Computed values

crystal & symmetry & theory & pressure derivative of the band gap [meV/GPa] & calculated dE_g/d ln V [eV] & calculated rate of change of the minimum vertical gap with the natural logarithm of volume [eV] & bulk modulus −V(∂P/∂V) [GPa] \\
\hline
Pb$_2$Zn$_3$(PO$_4$)$_2$(TeO$_3$)$_2$ & P2$_1$/c, monoclinic & r2SCAN & -7.2 & 0.47 & -0.11 & 65.6 \\
Ca$_3$Al$_2$N$_4$ & Pnnm, orthorhombic & r2SCAN & 55.1 & -5.93 & -6.03 & 108 \\